Simulation summary

BaScAs (P4/nmm) / PET-MAD-S 1.6 (machine-learned potential) / bulk modulus B: 25 GPa
Zr<sub>2</sub>TiIr<sub>2</sub>In<sub>3</sub> (Amm2) / GGA-PBEsol / bulk modulus B: 141 GPa
Ba<sub>4</sub>AuPTeS (Pm) / PET-OMAD-S (machine-learned potential) / bulk modulus B: 33 GPa
TaNbSn<sub>4</sub> (I422) / HSE / bulk modulus B: 112 GPa
LaPtI (P-3m1) / PET-MAD-S 1.6+D3(BJ) (machine-learned potential) (remark: doubtful: it relaxed to a cell whose proportions differ from the given one's by over 8%) / bulk modulus B: 31 GPa
Sc<sub>3</sub>CoIn<sub>2</sub> (P4/mmm) / GGA-PBEsol / bulk modulus B: 86 GPa
Hf<sub>4</sub>TeSe<sub>3</sub>H<sub>4</sub>I<sub>4</sub> (R3m) / rVV10 / bulk modulus B: 40 GPa
Pt3Cu2 (R-3m) / PET-MAD-S 1.6 (machine-learned potential) / bulk modulus B: 214 GPa